First-principles data

DFT-r2SCAN gives the (110) face of cubic SrB₆ (strontium hexaboride) [No. 221] (film thickness 5.9 Å) (remark: doubtful) a work function φ of 4.87 eV. In experiments on SrB6 (Pm-3m), the work function is 2.7 eV.
DFT-PBE gives the (0001) face of hcp potassium metal [No. 194] (film thickness 3.9 Å) (remark: doubtful: the k-mesh, or the interpolation on it, may be too coarse) a work function φ of 2.51 eV. When K (bcc, Im-3m) is measured, the work function is 2.24 eV.
DFT-PBEsol gives the (100) face of tetragonal CoPtNi intermetallic [No. 129] (film thickness 5.3 Å) a work function φ of 5.22 eV.
DFT-PBE predicts that the (001) surface of Pt2Mo-type VNi2 [Immm] (11.4 Å film) has a work function φ of 4.86 eV.
DFT-PBE predicts that the (010) face of orthorhombic Ta₂GeTe [No. 44] (film thickness 7.2 Å) has a work function φ of 4.12 eV.
DFT-PBE predicts that a slab cut parallel to the (100) plane of LiFeAs (lithium iron arsenide) (t ≈ 8 Å, outermost Li atoms replaced with Cd) has a work function φ of 4.36 eV.
SCAN gives the (100) face of tetragonal HfTiN₂ (hafnium titanium nitride) [No. 129] (film thickness 4.7 Å) a work function φ of 3.54 eV.
DFT-r2SCAN predicts that the (100) face of tetragonal SrPd₂As₂ (strontium palladium arsenide) [No. 139] (film thickness 4.4 Å) (remark: doubtful) has a work function φ of 3.77 eV.